When the aqueous oxidation of the Si-Si bond of Si(SiH3)(CH3)(OH)-SiH3 (a cluster model of silicon with carbon) by HO2⁻ (3 further explicit waters, etchant at 1 mol/L, multistep oxidation) is calculated with DLPNO-CCSD(T)/CBS//B3LYP-D4 plus ωB97M-V/SMD solvation (remark: this method missed its lab check), the ΔG of the reactant complex vs. separated reactants (25 °C) is -10.1 kJ mol⁻¹, the ΔG_TS1 relative to the sum of the isolated reactants (Si–O bond making, T = 25 °C) is 32.9 kJ mol⁻¹, the free energy ΔG of the reaction intermediate referenced to infinitely separated reactants (adduct, 25 °C) is 21.3 kJ mol⁻¹, the Gibbs free energy change from the separate reactants to transition state 2 (Si–O bond formation, Si–Si and O–O bond rupture, H transfer) at 25 °C is 23.1 kJ mol⁻¹ and the ΔG(separated reactants → product complex) at 25 °C is -550.7 kJ mol⁻¹. We ran HSE06 ΔSCF on a Si atom (bonded to 4 C at 1.80 to 1.87 Å; bonded to the added C; 3.5 Å into the 4H-SiC from the interface at the C face (000-1) of 4H-SiC) at interstitial C (charge +1; spin moment 1 μB; 5.3 Å into the 4H-SiC from the interface at the C face (000-1) of 4H-SiC) in a stack of 4H-SiC/SiO2 heterostructure formed on the polar faces (remark: atoms' shifts narrowly missed their lab check; one small model of the interface; the mean of any spin-split line; the frozen core made Si's shifts 12% too large in test molecules) and found that its ΔBE (Si 2p, same atom, with defect minus without) is 0.39 eV. When the carbon-carbon pair (C(N)–C(N)) in disilicon dinitride oxide (space group Cmc2_1, #36) (charge +1, spin 1/2, about C1 symmetry, nucleus: Si with 1 O at 1.59 Å, 1 N at 1.70 Å and 2 C at 1.82 to 1.84 Å, 1.82 Å from the atom with the most spin) is calculated with HSE06 (remark: this charge is never the stable one; the isotropic part lacks core polarization), the ²⁹Si Fermi contact term is 13.7 MHz and the ²⁹Si anisotropic HFCC A_aniso (A∥ = A_iso + 2A_aniso) is -1.51 MHz. We ran r2SCAN-D4/SMD//B3LYP-D4 on the aqueous oxidation of the Ge-Ge bond of GeH2(GeH3)-GeH3 (a cluster model of germanium) by H2O2 with F⁻ (3 further explicit waters, etchant at 1 mol/L, its parts already together, one-step oxidation) (remark: this method missed its lab check) and found that its ΔG of the reactant complex vs. separated reactants (25 °C) is 22.6 kJ mol⁻¹, its Gibbs energy of the transition state relative to the separated reactants (2 Ge-O bonds form, Ge-Ge breaks, O-O breaks and 2 H transfers, 25 °C) is 108.3 kJ/mol and its ΔG(separated reactants → product complex) at 25 °C is -310.9 kJ mol⁻¹. We ran rev-vdW-DF2 on N,N'-dimethyl-2,4-pentanediimine (enamine) adsorbed on bare Cu(111) (coverage 1.14 per nm², intact) (remark: the same calculation in r2SCAN+rVV10 missed its lab check) and found that its adsorption energy (negative if bound) is -1.14 eV. When an isolated V⁰–Zr⁰ atom pair (lowest electronic state found, the interaction energy over the bare nuclei's repulsion) is calculated with scalar-relativistic r2SCAN (remark: not checked against measurements; r2SCAN's free V atom has a configuration that isn't the lowest in CCSD(T); r2SCAN's free Zr atom has a configuration that isn't the lowest in CCSD(T)), the screening function at r = 1.5 Å is 0.000620, the screening function at r = 1.6 Å is 0.000190, the screening function at r = 1.8 Å is -0.000216 and the screening function at r = 2 Å is -0.000324. We ran RPBE-D3//r2SCAN+rVV10 on Hf(NEtMe)4 adsorbed on amorphous HfO2 with 6.7 OH per nm² (coverage 0.42 per nm², reacted: HfC12H33N4 (with H from the surface, on O)) (remark: not checked against measurements; one small patch, and a learned potential made the glass; other products may be lower) and found that its reactive adsorption energy from the gas (negative if exothermic) is -2.26 eV. When Si dangling bond with two N and one O back bonds near the Si(001)/Si4O5N2 interface (4.1 Å into the amorphous Si4O5N2 from interface 1, total charge 0, reaction: Si-F + H2O → Si-OH + HF) is calculated with HSE06 + transition-state theory with a kT/h prefactor (remark: one path at one site in one model; an end point may not be fully relaxed; not checked against measurements), the common logarithm of the forward rate coefficient in s⁻¹, with zero-point correction, at 125 °C is -7.0 and the common logarithm of the forward rate coefficient in s⁻¹, with zero-point correction, at 400 °C is 1.3. When a Zn atom (neighbours O at 1.88, 1.95 and 1.97 Å; H at 1.68 Å; nearest metal Zn at 2.88 Å; 1.68 Å from the defect) at an O vacancy holding one H (charge -1; as H on metal; the missing O was bonded to 3 In; nearest metals In at 1.8 Å, In at 2.0 Å, In at 2.5 Å, Zn at 2.6 Å and In at 3.6 Å) in amorphous In-Ga-Zn oxide (In:Ga:Zn = 3:1:1) is calculated with LAK on r2SCAN geometries (remark: such values missed their lab check; a learned potential made the glass; metals trap two of the electrons, and in HSE06 such forms are almost never as stable as charge +1), the ⁶⁷Zn quadrupole coupling constant (C_Q) is 17.0 MHz and the quadrupolar asymmetry parameter η_Q is 0.43. When the gas-phase electron–GeH2Br collision process yielding the GeHBr⁺ fragment ion, a neutral H atom and 2 free electrons is calculated with CCSD(T)//ωB97X-D3(BJ) (remark: not checked against measurements), the thermochemical reaction threshold ΔE(0 K) is 11.17 eV. When a Ga atom (bonded to 5 O; to 4 O without the defect; 3.87 Å from the defect) at an O vacancy holding one H (charge -1; as H on metal; the missing O was bonded to 3 Ga; nearest metals Ga at 1.6 Å, Ga at 1.9 Å, Ga at 2.4 Å, Ga at 3.2 Å and Ga at 3.5 Å) in amorphous Ga2O3 is calculated with r2SCAN (remark: such values missed their lab check; a learned potential made the glass; metals trap two of the electrons, and in HSE06 such forms are almost never as stable as charge +1), the ⁷¹Ga C_Q is 11.5 MHz and the quadrupolar asymmetry parameter η_Q is 0.49. We ran r2SCAN + transition-state theory on H interstitial in low-density amorphous InGaZnO4 (5.24 g/cm³) (168-atom sample no. 8) (remark: a learned potential made the glass; the activation energy is too high, to judge by measurements) and found that its log₁₀(D / cm² s⁻¹) in charge state +1 at 100 °C is -22.1, its log₁₀(D / cm² s⁻¹) in charge state +1 at 200 °C is -17.8, its log₁₀(D / cm² s⁻¹) in charge state +1 at 300 °C is -15.0 and its log₁₀(D / cm² s⁻¹) in charge state +1 at 400 °C is -13.1.